When LaZn/BP(001) is calculated with r2SCAN meta-GGA, the γ_int is -0.66 J/m^2.